With DFT (PBEsol), we obtain for a neutral Al interstitial in Ba3AlN3 (P63/m) (42-atom cell, from the pure elements) a formation energy of -0.09 eV. Calculations on neutral zinc on the gallium site (site 3 of 3) in Ga$_{4}$ZnBa$_{2}$Ge$_{3}$ (P$\bar{4}$m2, no. 115) (30-atom cell, μ$_{i}$ = μ$_{i}$(pure element)) with DFT (PBEsol) yield a formation energy of 0.16 eV. With PET-OMat-S (machine-learned potential), we obtain for a neutral vacancy on the titanium sublattice (next to 1 Ir, 4 Rh and 9 Ti) in RhIrTi$_{4}$ (P4/mmm, no. 123) (24-atom cell, μ$_{i}$ = μ$_{i}$(pure element)) a formation energy of 2.85 eV. With rev-vdW-DF2, we obtain for a neutral interstitial helium atom in MoW$_{3}$Se$_{2}$Te$_{6}$ (P3m1, no. 156) (36-atom cell, μ$_{i}$ = μ$_{i}$(pure element)) a formation energy of 0.75 eV. With DFT-LDA, we obtain for a neutral Sb vacancy (site 2 of 2) in BiSb2GaTe6 (Cm) (30-atom cell, from the pure elements) (remark: doubtful: it includes the strain energy of another functional's geometry) a formation energy of 1.89 eV. Calculations on a neutral N interstitial in Mg2Ni3Si (R-3m) (24-atom cell, from the pure elements) with PET-OMat-S (machine-learned potential) yield a formation energy of 0.89 eV. Calculations on a neutral vacancy on the platinum sublattice (11-fold site) in Sn$_{2}$Zn$_{3}$Pt$_{2}$ (P6$_{3}$/mmc, no. 194) (42-atom cell, μ$_{i}$ = μ$_{i}$(pure element)) with HSE06 hybrid DFT (remark: doubtful: it includes the strain energy of another functional's geometry) yield a formation energy of 2.41 eV. Calculations on a neutral vacancy on the nickel sublattice (next to 3 In, 5 Ni and 3 Sn) in SnIn$_{2}$Ni$_{6}$Sb (P$\bar{6}$m2, no. 187) (30-atom cell, μ$_{i}$ = μ$_{i}$(pure element)) with MACE-MPA-0 (machine-learned potential) yield a formation energy of 0.59 eV. Calculations on a neutral Ga vacancy (site 4 of 4) in Ga2AlP3 (Pm) (24-atom cell, from the pure elements) with DFT (PBEsol) (remark: doubtful) yield a formation energy of 4.34 eV. Calculations on a neutral interstitial argon atom in AlCaAsO (P6$_{3}$mc, no. 186) (32-atom cell, μ$_{i}$ = μ$_{i}$(pure element)) with rev-vdW-DF2 (remark: doubtful: it includes the strain energy of another functional's geometry) yield a formation energy of 3.69 eV. With BEEF-vdW, we obtain for a neutral vacancy on the tantalum sublattice (next to 12 Pd) in Au$_{2}$Pd$_{7}$Ta$_{3}$ (I4/mmm, no. 139) (24-atom cell, μ$_{i}$ = μ$_{i}$(pure element)) (remark: doubtful: it includes the strain energy of another functional's geometry) a formation energy of 2.65 eV. Calculations on a neutral vacancy on the selenium sublattice (6-fold site) in Sb$_{2}$Se (P$\bar{3}$m1, no. 164) (supercell size: 36 atoms, chemical potential limit: Se-rich) with SOGGA (remark: doubtful: it includes the strain energy of another functional's geometry) yield a formation energy of 2.15 eV. With r2SCAN+rVV10, we obtain for neutral sulfur on the selenium site (site 3 of 4) in PtSn$_{2}$S$_{2}$Se$_{4}$ (P3m1, no. 156) (63-atom cell, μ$_{i}$ = μ$_{i}$(pure element)) a formation energy of -0.06 eV. With r2SCAN meta-GGA, we obtain for a neutral Pt interstitial in Zr4IrPt (P4/mcc) (24-atom cell, from the pure elements) a formation energy of 0.38 eV. Calculations on a neutral Y-on-In antisite in YPdAuIn (F-43m) (32-atom cell, from the pure elements) with r2SCAN+SOC (remark: doubtful: it includes the strain energy of another functional's geometry) yield a formation energy of -0.34 eV. Calculations on a neutral P interstitial in Ba4P2S (I41/amd) (28-atom cell, from the pure elements) with r2SCAN meta-GGA (remark: doubtful) yield a formation energy of 0.25 eV. With MACE-MPA-0 (machine-learned potential), we obtain for neutral nickel on the germanium site in Ni$_{6}$FeGe (P4/mmm, no. 123) (32-atom cell, μ$_{i}$ = μ$_{i}$(pure element)) a formation energy of 1.15 eV. Calculations on a neutral Ga-on-Pd antisite (4-fold site) in Ca2PtPd3Ga4 (P-4m2) (30-atom cell, from the pure elements) with DFT (PBEsol) yield a formation energy of 0.98 eV. Calculations on neutral aluminum on the iron site in Al$_{2}$Co$_{3}$Fe (P4/mmm, no. 123) (24-atom cell, μ$_{i}$ = μ$_{i}$(pure element)) with DFT (PBEsol) yield a formation energy of -1.19 eV. With DFT (PBEsol), we obtain for a neutral vacancy on the gallium sublattice in GaTiF$_{6}$ (R$\bar{3}$, no. 148) (32-atom cell, μ$_{i}$ = μ$_{i}$(pure element)) a formation energy of 0.17 eV. Calculations on a neutral P-on-Sb antisite (site 6 of 6) in In2Ga2PSb3 (Cm) (48-atom cell, from the pure elements) with DFT (PBEsol) yield a formation energy of -0.09 eV. Calculations on neutral strontium on the lanthanum site (site 3 of 3) in Ti$_{4}$La$_{3}$SrO$_{12}$ (Pmm2, no. 25) (40-atom cell, μ$_{i}$ = μ$_{i}$(pure element)) with DFT (PBEsol) yield a formation energy of -0.01 eV. Calculations on a neutral S vacancy (site 2 of 5) in Pb7S5SeTe (Cm) (42-atom cell, from the pure elements) with DFT (PBEsol) yield a formation energy of 2.05 eV. Calculations on a neutral vacancy on the tungsten sublattice in Mo$_{4}$W$_{2}$Ta$_{3}$ (P$\bar{3}$m1, no. 164) (36-atom cell, μ$_{i}$ = μ$_{i}$(pure element)) with MACE-MPA-0 (machine-learned potential) yield a formation energy of 4.05 eV.